First-principles data

| Formula | Symmetry | Method | Result |
|---|---|---|---|
| RuInO4 | P21/c | MACE-MPA-0 (machine-learned potential) | volume 12 A^3/atom |
| BiTlF6 | R-3 | revTPSS | hole eff. mass (directional harmonic avg.) 1.301 m_0 |